Simulation summary

We ran WC on VPd3 (Fmmm) and found that its density of states within about 0.4 eV of the Fermi energy is 0.922 states/eV per atom, its electron spin polarization in an energy window around E$_{F}$ is 23.07 % and its highest spin magnetic moment among all atomic sites is 0.506 μ_B. When manganese platinum nitride (Mn$_{3}$PtN) (P$\bar{4}$m2, tetragonal) is calculated with r2SCAN, the density of states within about 0.4 eV of the Fermi energy is 0.424 states/eV per atom, the G$_{Hill}$ is 77.07 GPa, the E$_{Hill}$ is 194.4 GPa, the elastic modulus C$_{11}$ is 254.4 GPa, the elastic modulus C$_{12}$ is 67.11 GPa and the elastic modulus C$_{13}$ is 81.23 GPa. We ran WC on Rh$_{10}$NiPt intermetallic (I4/mmm, tetragonal) and found that its density of states within about 0.4 eV of the Fermi energy is 1.494 states/eV per atom and its highest spin magnetic moment among all atomic sites is 0.000 μ_B. We ran LDA on Ba4MgZn3Ge4 (I-42m) and found that its density of states within about 0.4 eV of the Fermi energy is 0.227 states/eV per atom. We ran r²SCAN+SOC on Ga$_{3}$PNSb (Cm, monoclinic) and found that its density of states within about 0.4 eV of the Fermi energy is 0.129 states/eV per atom. When strontium calcium niobium boride (SrCaNb$_{2}$B$_{8}$) (Immm, orthorhombic) is calculated with r²SCAN+SOC, the density of states within about 0.4 eV of the Fermi energy is 0.271 states/eV per atom. We ran r2SCAN on NbRu$_{2}$RhAl$_{2}$ intermetallic (P2/m, monoclinic) and found that its density of states within about 0.4 eV of the Fermi energy is 0.214 states/eV per atom and its highest Γ-point phonon frequency of the simulation cell is 338.4 cm⁻¹. When Sc2PdZn (P4/mmm) is calculated with PBEsol, the density of states within about 0.4 eV of the Fermi energy is 0.728 states/eV per atom and the highest Γ-point phonon frequency of the simulation cell is 253.5 cm⁻¹. We ran PBEsol on niobium nickel aluminum germanide (Nb$_{2}$Ni$_{4}$Al$_{3}$Ge$_{3}$) (I4/mmm, tetragonal) and found that its density of states within about 0.4 eV of the Fermi energy is 0.373 states/eV per atom. We ran r²SCAN+SOC on In$_{2}$Ga$_{2}$PSbN$_{2}$ (Pm, monoclinic) and found that its density of states within about 0.4 eV of the Fermi energy is 0.099 states/eV per atom. When HfPdGa intermetallic (P$\bar{6}$m2, hexagonal) is calculated with HSE06, the density of states within about 0.4 eV of the Fermi energy is 0.553 states/eV per atom and the highest Γ-point phonon frequency of the simulation cell is 239.5 cm⁻¹. We ran PBEsol on Ag$_{3}$AuAl intermetallic (Cm, monoclinic) and found that its density of states within about 0.4 eV of the Fermi energy is 0.278 states/eV per atom, its highest Γ-point phonon frequency of the simulation cell is 270.7 cm⁻¹ and its ΔE$_{mix}$ vs. I4/m Au$_{4}$Al and I4/m Ag$_{4}$Al is -24.09 meV per atom. We ran r²SCAN+SOC on MnAsSe$_{4}$ (P$\bar{1}$, triclinic) and found that its density of states within about 0.4 eV of the Fermi energy is 0.308 states/eV per atom, its highest spin magnetic moment among all atomic sites is 3.161 μ_B and its maximum on-site orbital magnetic moment (absolute value) is 0.023 μ_B. When Co$_{9}$Ni$_{2}$Ir intermetallic (P$\bar{6}$2m, hexagonal) is calculated with LDA, the density of states within about 0.4 eV of the Fermi energy is 1.250 states/eV per atom, the electron spin polarization in an energy window around E$_{F}$ is -22.85 % and the highest spin magnetic moment among all atomic sites is 1.611 μ_B. We ran r2SCAN on YNi$_{4}$Sn intermetallic (Cmmm, orthorhombic) and found that its density of states within about 0.4 eV of the Fermi energy is 0.767 states/eV per atom. When mercury tin bismuth arsenide (Hg$_{2}$Sn$_{2}$BiAs$_{3}$) (C2, monoclinic) is calculated with TASK, the density of states within about 0.4 eV of the Fermi energy is 0.062 states/eV per atom. We ran HSE12s on molybdenum vanadium carbide (MoVC) (I$\bar{4}$2d, tetragonal) (in the TiVC lattice) and found that its density of states within about 0.4 eV of the Fermi energy is 0.525 states/eV per atom. When CsCl-type YAl is calculated with HSE12s, the density of states within about 0.4 eV of the Fermi energy is 0.340 states/eV per atom. When In$_{6}$N$_{2}$P$_{2}$SbAs (P1, triclinic) is calculated with r²SCAN+SOC, the density of states within about 0.4 eV of the Fermi energy is 0.056 states/eV per atom. We ran PBEsol on Zr$_{3}$CoAu$_{5}$Al$_{3}$ intermetallic (Imm2, orthorhombic) and found that its density of states within about 0.4 eV of the Fermi energy is 0.377 states/eV per atom. When Mg$_{6}$La$_{4}$AgAu intermetallic (Fmm2, orthorhombic) is calculated with HSEsol, the density of states within about 0.4 eV of the Fermi energy is 0.660 states/eV per atom. We ran PBEsol on ordered HfTe$_{0.5}$Se$_{1.5}$ (Cm, monoclinic) and found that its density of states within about 0.4 eV of the Fermi energy is 0.161 states/eV per atom. When niobium tetrafluoride (NbF$_{4}$) (I4/mmm, tetragonal) is calculated with rVV10 (remark: doubtful: it relaxed to a cell whose proportions differ from the given one's by over 8%), the density of states within about 0.4 eV of the Fermi energy is 0.646 states/eV per atom. When BaAu$_{2}$ZnIn intermetallic (F222, orthorhombic) is calculated with vdW-DF3-opt1, the density of states within about 0.4 eV of the Fermi energy is 0.523 states/eV per atom. When MoNb<sub>2</sub>CN<sub>2</sub> (#38) is calculated with PBEsol, the density of states within about 0.4 eV of the Fermi energy is 0.224 states/eV per atom and the highest Γ-point phonon frequency of the simulation cell is 678.8 cm⁻¹. We ran PBEsol on L12 Co$_{3}$Pt and found that its density of states within about 0.4 eV of the Fermi energy is 1.162 states/eV per atom, its electron spin polarization in an energy window around E$_{F}$ is -55.57 % and its highest spin magnetic moment among all atomic sites is 1.740 μ_B. When RhCu$_{2}$Ag$_{2}$ intermetallic (C2/m, monoclinic) is calculated with optB88-vdW, the density of states within about 0.4 eV of the Fermi energy is 0.644 states/eV per atom and the ΔE$_{mix}$ vs. I4/m RhCu$_{4}$ and I4/m RhAg$_{4}$ is 76.86 meV per atom. When Ti$_{3}$VNiZn intermetallic (Imm2, orthorhombic) is calculated with HSE06 (remark: doubtful: it relaxed to a cell whose proportions differ from the given one's by over 8%), the density of states within about 0.4 eV of the Fermi energy is 0.588 states/eV per atom and the ΔE$_{mix}$ vs. P4/mmm Ti$_{4}$NiZn and P4/mmm V$_{4}$NiZn is 59.97 meV per atom. When Ta6C5 (C2/m) (+1% biaxial strain in the (001) plane) is calculated with HSE06, the density of states within about 0.4 eV of the Fermi energy is 0.267 states/eV per atom, the strain energy E$_{s}$ is 4.112 meV per atom and the avg. in-plane stress (+ = tension) is 5.439 GPa. When TiMo$_{3}$Si$_{2}$C$_{6}$ (P3m1, trigonal) (+1.5% strain along the [0001] axis, no transverse cell relaxation) is calculated with HSE06, the density of states within about 0.4 eV of the Fermi energy is 0.309 states/eV per atom, the strain energy E$_{s}$ is 3.528 meV per atom and the uniaxial stress (tension positive) is 6.172 GPa. We ran PBEsol on LaNdRh4Pt6 (Immm) and found that its density of states within about 0.4 eV of the Fermi energy is 1.270 states/eV per atom, its electron spin polarization in an energy window around E$_{F}$ is 38.95 % and its highest spin magnetic moment among all atomic sites is 2.920 μ_B. We ran MN15-L on Mg2CuAgSb2 (P-4m2) and found that its density of states within about 0.4 eV of the Fermi energy is 0.115 states/eV per atom.